PBEsol on HSE06 geometries gives a Mo interstitial (Mo_i) in wurtzite gallium nitride (P63mc) (charge +2, spin 1, about Cs symmetry, nucleus: Ga with 4 N at 1.93 to 1.96 Å, 3.88 Å from the atom with the most spin) a ⁶⁹Ga quadrupole coupling constant of 5.13 MHz and a net spin within the atom's Voronoi cell of 0.017 electrons.